DFT results

## Rb4CuSi2O7 (P-1), S-on-O substitution (site 3 of 4), 1 out of 14
DFT-LDA results
net spin magnetic moment per cell: 0.000 Bohr magnetons
highest spin magnetic moment among all atomic sites: 0.000 Bohr magnetons

## Ni5PdGe3 (Amm2)
DFT (r2SCAN) results
D_calc: 9.220 g/cm^3
mean NN distance: 2.364 Å
unit-cell parameter a: 2.994 Å
unit cell dimension b: 11.29 Å
c: 6.585 Å
average nearest-neighbor distance around Pd (CN = 4): 2.451 Å

## LaYIrGa (Amm2)
optB86b-vdW results
theoretical Eg: 0.0 eV

## Fe3C-type Pt3Si, (100) face, 5.5 Å slab
hybrid DFT (HSE06) results
density of states within about 0.2 eV of the Fermi energy: 0.478 states/eV per atom

## MgAl2GeO6 (C2/c), (001) face, 10.0 Å slab
DFT (r2SCAN) results
remark: doubtful: it includes the strain energy of another functional's geometry
specific surface energy: 1.2 J/m2

## Sr3Pd4Bi2Sb2 (P-3m1)
HSEsol results
density of states within about 0.4 eV of the Fermi energy: 0.259 states/eV per atom

## CuBiSF2 (Cmcm), (110) face, 7.3 Å slab
AM05 results
E_vac − E_CBM: 3.2 eV

## NaLi5Te2F2 (I4/mmm)
hybrid DFT (HSE06) results
mean atomic volume: 16 Å3/atom